Ni2Cu3 in C2/m, (001) slab, 4.0 Å thick
functional: DFT-PBEsol
work function: 4.69 eV

ThPb, slab model of the (11-20) surface, approximately 9 Å thick
functional: DFT-r2SCAN
work function: 3.20 eV

Th2Ag, slab model of the (101) surface, approximately 9 Å thick
functional: DFT-r2SCAN
work function: 3.29 eV

ZrTiN2 in P4/mmm, (110) slab, 8.8 Å thick
functional: DFT-PBE
work function: 2.25 eV

2H-LiNbS2, (10-10) slab, 14.4 Å thick
functional: DFT-PBEsol
work function: 4.66 eV

Al2NP in R-3m, (11-20) surface, 7.8 Å film
functional: PBE+D3(BJ)
work function: 4.56 eV

ZrNbC2 in R-3m, (11-20) slab, 9.6 Å thick
functional: optB88-vdW
work function: 3.74 eV

NbIr3, slab model of the (111) surface, thickness ≈ 9 Å, Rh substituted for the outermost Ir
functional: WC
work function: 5.11 eV

Ba4Sr, (100) film, about 11 Å thick ({210} on the underlying cubic axes)
functional: MS2
work function: 2.32 eV

CeTe, slab model of the (110) surface, thickness ≈ 8 Å, La substituted for the outermost Ce
functional: DFT (LDA)
work function: 2.91 eV

LiAl, slab model of the (110) surface, approximately 11 Å thick
functional: DFT-PBEsol
work function: 4.02 eV

Sb4Se3Te3, P-on-Se substitution (PSe) (site 3 of 3) in a sheet, 1/6 substitution
functional: DFT-r2SCAN
remark: doubtful
work function: 5.13 eV